First-principles data

thermal Ir ALD on Ir(111) using (MeCp)Ir(COD) followed by H₂, doses: 10 Pa for 2 s then 100 Pa for 10 s, with 5 s purges, cod: 1,5-cyclooctadiene; a mean-field microkinetic model on RPBE//rev-vdW-DF2 (worse than guessing on published processes) (remark: this model missed its lab check; the model has no sink for the precursor's carbon, so any that stays limits growth; no growth of Ir; that may be false, as this functional puts deposition too far uphill); net Ir deposition per ALD cycle at 100 °C: 0.00 atoms/nm²; net Ir deposition per ALD cycle at 200 °C: 0.00 atoms/nm²; net Ir deposition per ALD cycle at 300 °C: 0.00 atoms/nm²; net Ir deposition per ALD cycle at 400 °C: 0.00 atoms/nm²